Computed values

## amorphous In-Ga-Zn oxide (In:Ga:Zn = 1:1:4), O atom (bonded to 3 In and 1 Ga; 2.83 Å from the defect) at an O vacancy (charge +2; the missing O was bonded to 1 In and 3 Zn; nearest metals Zn at 2.4 Å, Zn at 2.4 Å, Zn at 2.4 Å, In at 2.6 Å and Zn at 3.1 Å)
LAK on r2SCAN geometries results
remark: such values missed their lab check; a learned potential made the glass; includes a lasting rearrangement of the glass
¹⁷O quadrupolar coupling constant C_Q: 2.25 MHz

## gaseous InF3(py)⁺, doublet, in loosely held pieces, cation of: trifluoro(pyridine)indium
ωB97X-D3(BJ) results
Hirshfeld charge on In: 0.99 e
lowest Hirshfeld partial charge on any F atom: -0.34 e
highest net charge on an individual fluorine atom from Hirshfeld population analysis: -0.29 e
Hirshfeld spin density on In: 0.00
Hirshfeld atomic spin population of each F: 0.00

## interstitial O in amorphous In2O3, at a site where it rests at charge 0 as a peroxide ion, with O bonded to In at 2.20 Å, In at 2.49 Å, In at 2.58 Å, In at 2.65 Å, and O bonded to In at 2.21 Å, In at 2.27 Å, In at 2.31 Å, Fermi level at the conduction band minimum, against ½O2
DD-PBE0 results
remark: a learned potential made the glass; not checked against measurements, and a related check on crystals missed; a single hole may be bound too weakly; one site in one model
E^f (q = -1): 1.04 eV

## pair of neutral Na and Pt atoms in vacuum, head-on impact, CM-frame energies, lowest electronic state obtained
scalar-relativistic PBE0 results
remark: not checked against measurements; lacks spin-orbit coupling, which matters here
distance of closest approach at 1 eV: 1.852 angstrom
distance of closest approach at 3 eV: 1.718 angstrom
distance of closest approach at 10 eV: 1.491 angstrom
distance of closest approach at 30 eV: 1.260 angstrom
distance of closest approach at 100 eV: 0.998 angstrom

## scission of surface-bound HCOOH into surface-bound HCO and OH on Rh(211)
rev-vdW-DF2 results
remark: not checked against measurements
reaction energy with each species adsorbed separately: -0.54 eV

## ZnO:Hf (P6_3mc, N_Hf = 5.9×10²⁰ cm⁻³, substitutional on 1.39% of the Zn sublattice), neutral dopants in a periodic supercell, undoped r2SCAN lattice parameters, without SOC
r²SCAN results
remark: not checked against measurements
free-electron count per dopant: 2

## reaction Ni(tmeda)Cl* + Al(CH3)3Cl* → Ni(tmeda)(CH3)Cl* + Al(CH3)2Cl* on Al/Ni-terminated NiAl(110), tmeda: tetramethylethylenediamine
harmonic transition-state theory on RPBE//rev-vdW-DF2 results
remark: the barrier may be far too high, as the path may not begin at the reactant's lowest pose; only an estimate, as no saddle converged; further bonds break past the saddle
lg(kf/s⁻¹) at 200 °C, site-normalised, unit coverages: -15.9
lg(kf/s⁻¹) at 300 °C, site-normalised, unit coverages: -10.8
lg(kf/s⁻¹) at 400 °C, site-normalised, unit coverages: -7.2

## perovskite BaZrO3 with 2 Ca for Ba in 8 formula units, one quasi-random cell, stress-free, space group Pmm2, pseudocubic axes a ≤ b ≤ c
PBEsol on r2SCAN+rVV10 geometries results
remark: not checked against measurements
site-averaged aa component of the Ca Born effective charge tensor: 2.61 e
average Ca Born charge Z* parallel to b: 2.59 e
average dynamical effective charge of calcium in the c direction: 2.51 e
site-averaged aa component of the Ba Born effective charge tensor: 2.67 e
average Ba Born charge Z* parallel to b: 2.70 e
average dynamical effective charge of barium in the c direction: 2.78 e

## amorphous indium gallium zinc oxide with an atomic ratio of In:Ga:Zn = 2:1:3, O atom (bonded to 2 Ga and 1 Zn at 1.82 to 2.02 Å), non-defective cell, melt-quench realization 1
r2SCAN with semicore states results
remark: such values missed their lab check; a learned potential made the glass
¹⁷O quadrupolar coupling constant C_Q: 4.78 MHz

## encounter complex for gas-phase conversion of InCl₃ and AlH(CH₃)₂ into InHCl₂ and Al(CH₃)₂Cl by ligand exchange, total electron spin 0
ωB97X-D3(BJ) results
Al–Cl distance (bond formed in the reaction): 2.28 angstrom
MBO(Al–Cl) for the bond formed during the reaction: 0.70

## Si-N scission by HF (aqueous, H-rich nitride or polysilazane cluster model SiH₂(NH₂)-NHSiH₃), 3 additional explicit water molecules, 1 M etchant, associative mechanism
ωB97M-V/SMD//B3LYP-D4 results
remark: this method missed its lab check
free energy of the pre-reaction complex with respect to the isolated reactants at 25 °C: 10.9 kJ/mol
free energy of the Si–F bond-forming transition state TS1 relative to the isolated reactants at 25 °C: 16.2 kJ/mol
G(first intermediate, adduct) − G(separated reactants) at 25 °C: -43.5 kJ/mol
Gibbs energy at 25 °C of the 2nd TS (Si–O bond formation, 2 hydrogen transfers) minus that of the separated reactants: 21.6 kJ/mol
G_rel of intermediate 2 (adduct, 25 °C, reference: reactants at infinite separation): -46.0 kJ/mol
relative Gibbs energy of the post-reaction complex (25 °C, separated reactants as zero): -71.0 kJ/mol

## bare α-Al2O3(0001), Zr atom (bonded to 4 Cl, and to 3 O of the surface) of intact adsorbed ZrCl4, coverage 0.73 per nm²
r2SCAN+rVV10 results
smallest bond length d(Zr–Cl): 2.42 angstrom
longest Zr–Cl bond: 2.63 angstrom
distance from Zr to the nearest surface O atom: 2.08 angstrom
Zr-O bond length to surface (max): 2.31 angstrom
vertical position with respect to the top non-H surface atom prior to adsorption: 1.5 angstrom

## scission of surface-bound Si(CH₃)(OH) into surface-bound CH₃ and SiOH on Ru(0001)
RPBE//rev-vdW-DF2 results
remark: not checked against measurements
reaction energy with each species adsorbed separately: -0.11 eV

## intermediate in the gas-phase ligand metathesis RhCl₃ + Al(C₂H₅)₃ → Rh(C₂H₅)Cl₂ + Al(C₂H₅)₂Cl, singlet, with both the reactant and the product bonds
PBE0-D3(BJ)//ωB97X-D3(BJ) results
remark: not checked against measurements; a ground state's spin is unsure
ΔH_298 with respect to the isolated reactants: -308.0 kJ/mol

## amorphous In-Zn-O with In:Zn = 1:1, H atom (neighbours In at 1.86 Å (which has 5 O), In at 2.21 Å (4 O); nearest O at 2.59 and 2.79 Å) at an O vacancy holding one H (charge +1; as H on metal; the missing O was bonded to 4 In; nearest metals In at 2.1 Å, In at 2.2 Å, In at 2.8 Å, Zn at 3.2 Å and In at 3.2 Å)
HSE06 on r2SCAN geometries results
remark: such values missed their lab check, which had only other elements; a learned potential made the glass; includes a lasting rearrangement of the glass
C_Q(²H): 0.036 MHz
EFG tensor asymmetry: 0.50

## amorphous indium gallium zinc oxide with an atomic ratio of In:Ga:Zn = 3:2:1, In atom (with a share of the trapped electrons; neighbours O at 2.10, 2.13, 2.35 and 2.41 Å; nearest metal In at 2.89 Å; 2.85 Å from the defect) at interstitial H (charge -1; as a hydroxyl; nearest metals Zn at 2.3 Å, In at 2.5 Å, Ga at 2.6 Å, In at 2.8 Å and In at 3.4 Å)
HSE06 on r2SCAN geometries results
remark: such values missed their lab check, which had only other elements; a learned potential made the glass; it may ionize in a larger cell; metals trap two of the electrons, and in HSE06 such forms are almost never as stable as charge +1
¹¹⁵In quadrupole coupling C_Q (eQV_zz/h): -333 MHz
EFG tensor asymmetry: 0.61

## gaseous ZnBr2, name: zinc dibromide
ωB97M-V//ωB97X-D3(BJ) results
ΔE for cation relaxation from the neutral equilibrium structure: -0.09 eV
change in anion energy upon geometry optimization from the neutral structure: -0.88 eV

## amorphous Si₃N₄ slab bearing 4.3 NH₂ and 4.3 NH per square nanometer of surface, etch step (*N)3SiF + H2O(g) → (*N)2SiF(OH) + *NH (H2O breaking the Si-N back bond), 1.16 nm² slab cell, reaction at the Si with starting bonds of 1.61 Å to F and 1.74, 1.74 and 1.75 Å to N, of which the 1.74 Å one is cleaved
r2SCAN+rVV10 results
remark: not checked against measurements; one patch of a glass that a learned potential made; one site of one small amorphous model; the surface is metastable, as it has a lower form
pre-reaction adsorption energy (negative = favorable): -0.62 eV

## pair of neutral In and Bi atoms in vacuum, lowest-energy state found, separate α and β spatial orbitals
scalar-relativistic LDA results
remark: unlike r2SCAN's
Nα − Nβ at R = 0.45 Å: 2
Nα − Nβ at R = 0.5 Å: 2
Nα − Nβ at R = 0.9 Å: 0.00
Nα − Nβ at R = 2.2 Å: 0.00

## free-standing (100) slab of tetragonal (P42/nmc) Hf₀.₅Zr₀.₅O₂ with 8 cation layers, indexed with a = 3.6 Å, b = 3.6 Å, c = 5.2 Å, alternating Hf/Zr layers, coverage of 1 H₂O per 37 Å² surface cell on each side
one-shot HSE06 on r2SCAN+rVV10 orbitals and geometries results
remark: the same calculation in r2SCAN+rVV10 missed its lab check; it may have no barrier to the lower form; only metastable
E_surf (mean of both faces, relative to the crystal and free H2O at 0 K): 0.61 J m-2

## a-InGaZnO₄ at a low density of 5.53 g/cm³, O vacancy (charge +1; the missing O was bonded to 1 In, 1 Ga and 1 Zn; nearest metals Ga at 1.7 Å, Zn at 1.9 Å, In at 2.3 Å, Ga at 2.8 Å and Ga at 3.3 Å)
LAK on r2SCAN geometries results
remark: not checked against measurements; a learned potential made the glass; this form is never the stable one in HSE06
rms width of the whole ESR spectrum from In, Ga and H hyperfine coupling: 67.2 mT
root-mean-square width of the entire electron spin resonance spectrum arising from indium, gallium and hydrogen hyperfine interactions (neglecting the nucleus that broadens it most): 14.2 mT
spin-density participation ratio normalised to a cell of about 170 atoms: 0.047

## MgO, N_O–V_O center, lowest formation energy configuration for each q
HSE results
remark: the supercell may bias an open shell's anisotropy; not checked against measurements
(dE_f/dε_∥)_min over orientations, (001) biaxial strain, tension positive, q = 0: -86 meV/%
maximum dE_f/dε over defect orientations for biaxial tensile strain in the (001) plane, charge state 0: -67 meV/%
minimum ∂E_form/∂ε over orientations, uniaxial tension along [110] with lateral relaxation, charge state 0: -41 meV/%
strain derivative of the defect formation energy for uniaxial stress along [110] (tensile strain positive), charge state 0, maximum over defect orientations: -25 meV/%

## Mo(110) (clean surface), surface Mo atom (bonded to 10 Mo, and to O of the adsorbate; 0.1 Å above the adsorbate-free surface's top heavy atom) beside intact adsorbed BuOH, coverage 0.89 × 10¹⁴ cm⁻²
PBEsol ΔSCF on r2SCAN+rVV10 geometries results
remark: its lab check passed, but had no case like this
Mo 3d5/2 core-level binding energy relative to EF (calibrated against one experimental peak): 227.90 eV
molybdenum 3d5/2 core-electron binding energy shift (ΔCEBE) from the same level in the substrate: 0.00 eV

## bare Cu(111) slab, reaction C6H4N3* + H2O → benzotriazole + OH* at a full inhibitor layer of benzotriazole (bound by benzotriazole → C6H4N3* + ½ H2; 4.7 per nm²), 1.48 nm² surface unit cell
optB88-vdW//r2SCAN+rVV10 results
remark: r2SCAN+rVV10 missed its lab check on layers' densities and losses; includes a rearrangement of the surface
surface reaction barrier starting from the adsorbed state: 0.08 eV